| Compound | System | Functional | Remark | ¹⁷O isotropic hyperfine coupling constant [MHz] | ¹⁷O anisotropic HFCC A_aniso (A∥ = A_iso + 2A_aniso) [MHz] | e²qQ/h for ¹⁷O [MHz] | Voronoi spin population of the atom [electrons] |
|---|---|---|---|---|---|---|---|
| baddeleyite-type hafnium oxide | substitutional selenium on the oxygen site (SeO), charge +3, spin 1/2, on the O site with 3 Hf at a mean 2.08 Å, about C1 symmetry, nucleus: O with 1 Se at 1.98 Å and 3 Hf at 2.13 to 2.24 Å, 1.98 Å from the atom with the most spin | DD-PBE0 on HSE06 geometries | this charge is never the stable one | -22.6 | -15.7 | -5.27 | 0.093 |